First-principles data

r²SCAN gives hexagonal Rb$_{3}$Ba$_{2}$Cu$_{2}$ in P$\bar{6}$m2 a density of 2.79 g/cm³, an energy above competing phases of 31 meV/atom, a cohesive energy of 2.01 eV/atom and a states at Fermi level of 0.82 per eV per atom.
r²SCAN gives hexagonal LiVS$_{2}$ in P6$_{3}$/mmc a density of 3.40 g/cm³, an energy above competing phases of 33 meV/atom and a cohesive energy of 4.37 eV/atom.
r²SCAN gives hexagonal Hf$_{3}$Ti$_{2}$TaN$_{6}$ in P$\bar{6}$m2 a density of 11.54 g/cm³, an energy above competing phases of 66 meV/atom, a cohesive energy of 7.20 eV/atom and a states at Fermi level of 0.44 per eV per atom.
r²SCAN predicts that Sr3FeVReO9 in P6_3mc has a density of 6.34 g/cm³, an energy above competing phases of 70 meV/atom, a cohesive energy of 5.78 eV/atom and a states at Fermi level of 0.23 per eV per atom.
r²SCAN predicts that cubic Pb$_{3}$ZnO$_{4}$ in I$\bar{4}$3m has a density of 10.11 g/cm³ and an energy above competing phases of 425 meV/atom.
r²SCAN predicts that LiH in P63/mmc has a density of 0.71 g/cm³, an energy above competing phases of 23 meV/atom and a cohesive energy of 2.40 eV/atom. When LiH (Fm-3m) is measured, the cohesive energy is 467.56 kJ/mol, or 2.423 eV per atom (298.15 K, atomisation enthalpy at 298 K). When LiH (fcc, Fm-3m) is measured, the density is 0.775 g/cm³.
r²SCAN gives cubic Nb$_{12}$CdSb$_{3}$ in Fm$\bar{3}$ a density of 8.95 g/cm³, an energy above competing phases of 61 meV/atom, a cohesive energy of 5.58 eV/atom and a states at Fermi level of 1.29 per eV per atom.
r²SCAN gives rock-salt CaS a density of 2.60 g/cm³, an energy above competing phases of -399 meV/atom and a cohesive energy of 4.98 eV/atom. As measured, it has a density of 2.59 g/cm³ (oldhamite, cubic) and a cohesive energy of 925 kJ/mol (heats of formation).
r²SCAN predicts that orthorhombic KInTe in Pnma has a density of 4.00 g/cm³, an energy above competing phases of 116 meV/atom and a cohesive energy of 2.58 eV/atom.
r²SCAN gives ZrB in R-3m a density of 6.09 g/cm³, an energy above competing phases of 35 meV/atom, a cohesive energy of 6.70 eV/atom and a states at Fermi level of 0.30 per eV per atom. In the lab, ZrB (NaCl type, Fm-3m) shows a density of 6.7 g/cm³ (from X-rays).
r²SCAN gives rhombohedral NaAl$_{2}$TaN$_{4}$ in R$\bar{3}$m a density of 5.71 g/cm³, an energy above competing phases of 124 meV/atom and a cohesive energy of 5.67 eV/atom.
r²SCAN+rVV10 gives orthorhombic NbPTe in Immm a density of 7.00 g/cm³, an energy above competing phases of 149 meV/atom, a cohesive energy of 4.88 eV/atom and a states at Fermi level of 0.40 per eV per atom.
r²SCAN predicts that orthorhombic Mn$_{3}$Al$_{4}$Ge$_{2}$ in Immm has a density of 5.45 g/cm³, a cohesive energy of 3.66 eV/atom and a states at Fermi level of 0.356 per eV per atom.
rev-vdW-DF2 gives monoclinic Bi$_{2}$PTe$_{3}$I$_{2}$Br in Cm a density of 6.10 g/cm³ and an energy above competing phases of 48 meV/atom.
r²SCAN gives cubic Co$_{3}$Si$_{7}$ in Im$\bar{3}$m a density of 5.01 g/cm³, an energy above competing phases of 125 meV/atom and a cohesive energy of 4.92 eV/atom.
r²SCAN predicts that tetragonal BaTiHO$_{2}$ in P4/mbm has a density of 5.56 g/cm³ and a cohesive energy of 5.40 eV/atom.
r²SCAN+rVV10 gives Hf3Nb3Sb2 in R32 a density of 11.19 g/cm³, an energy above competing phases of 97 meV/atom, a cohesive energy of 6.07 eV/atom and a states at Fermi level of 1.03 per eV per atom.
r²SCAN predicts that SrCdO2 in Pmmn has a density of 6.45 g/cm³, an energy above competing phases of 16 meV/atom and a cohesive energy of 4.24 eV/atom.
r²SCAN gives tetragonal AgAl$_{3}$As$_{2}$Se$_{2}$ in P$\bar{4}$m2 a density of 4.34 g/cm³, an energy above competing phases of 19 meV/atom and a cohesive energy of 3.72 eV/atom.
r²SCAN+rVV10 gives tetragonal LiAgIn$_{2}$Te$_{4}$ in I$\bar{4}$ a density of 5.38 g/cm³, an energy above competing phases of 1 meV/atom and a cohesive energy of 3.05 eV/atom.
r²SCAN gives Fe4CoNi2 in R-3m a density of 8.30 g/cm³, an energy above competing phases of 68 meV/atom, a cohesive energy of 4.72 eV/atom and a states at Fermi level of 0.88 per eV per atom.
r²SCAN predicts that cubic Zn$_{4}$As$_{2}$Br$_{3}$ in Pa$\bar{3}$ has a density of 5.05 g/cm³, an energy above competing phases of 12 meV/atom and a cohesive energy of 2.36 eV/atom.
r²SCAN gives CaBi6S4 in R-3m a density of 6.88 g/cm³, a cohesive energy of 3.10 eV/atom and a states at Fermi level of 0.096 per eV per atom.
r²SCAN+rVV10 predicts that tetragonal CdZnTe$_{2}$ in P$\bar{4}$m2 has a density of 5.76 g/cm³, an energy above competing phases of 12 meV/atom and a cohesive energy of 2.52 eV/atom.
r²SCAN+rVV10 gives tetragonal MgCN$_{2}$ in I$\bar{4}$2d a density of 3.52 g/cm³, an energy above competing phases of 538 meV/atom and a cohesive energy of 5.03 eV/atom.
r²SCAN+D4 predicts that orthorhombic CuGaAlF$_{7}$ in Imma has a density of 3.95 g/cm³ and an energy above competing phases of 112 meV/atom.
optB86b-vdW predicts that (SF3)(BF4) in F23 has a density of 1.64 g/cm³ and an energy above competing phases of 56 meV/atom.
r²SCAN gives orthorhombic Sc$_{2}$Ti$_{3}$O$_{9}$ in Cmc2$_{1}$ a density of 3.72 g/cm³, an energy above competing phases of 21 meV/atom and a cohesive energy of 6.90 eV/atom.
r²SCAN+D4 predicts that monoclinic Th$_{2}$Te$_{5}$ in C2/m has a density of 7.70 g/cm³, an energy above competing phases of -10 meV/atom and a states at Fermi level of 0.18 per eV per atom.
r²SCAN predicts that Ag2Se in I4132 has a density of 7.80 g/cm³, an energy above competing phases of -58 meV/atom and a cohesive energy of 2.89 eV/atom. Experimentally, Ag2Se (P212121) has a cohesive energy of 2.91 eV per atom (heats of formation). Experimentally, Ag2Se (orthorhombic, P212121) has a density of 8.237 g/cm³ (293 K, X-ray diffraction).
r²SCAN gives rhombohedral Li$_{2}$BaTb$_{2}$Sc$_{2}$Te$_{6}$ in R$\bar{3}$m a density of 5.98 g/cm³, an energy above competing phases of 64 meV/atom and a states at Fermi level of 0.36 per eV per atom.
r²SCAN predicts that cubic LaNiSb in F$\bar{4}$3m has a density of 7.37 g/cm³, an energy above competing phases of 88 meV/atom and a cohesive energy of 4.64 eV/atom.